Computed values

crystal	symmetry	system	functional	remark	optical ionization energy (vertical) for electron detrapping from charge -2 [eV]	vertical luminescence energy for valence-band hole capture, initial defect charge -2 [eV]
zincblende SiGe	F4̄3m, #216	Au_Si defect, chemically ordered alloy, total spin moment of 0 μ_B in the -1 charge state and 1 μ_B in the -2 charge state	r2SCAN meta-GGA	the spin is unsure; the same atoms are lower as another defect; one charge would lose its carrier to a band; such energies were too low in their lab check	0.06	0.71